Task: estimate the DFT (r2SCAN) result for an As-on-Ag substitution (As_Ag) in AgCNO (space group P21/m, #11) (1 out of 8) (remark: doubtful: it includes the strain energy of another functional's geometry).
Answer: ΔE_sub 1.9 eV

Q: What does PBEsol+U give for a FeO4V-IV(001) slab (7.1 Å slab) (remark: not the ground state)?
A: The CBM depth below vacuum is 5.1 eV.